DFT results

clean Ni(111), ordered monolayer of the alcohol C4H10O (R-OH → RO* + ½ H2, R = butyl), molecular coverage 4.81 nm⁻², 1 per periodic cell / optB88-vdW on rev-vdW-DF2 geometries (remark: not checked against measurements; noisy by about 0.05 eV) / work function of the surface without the monolayer 5.38 eV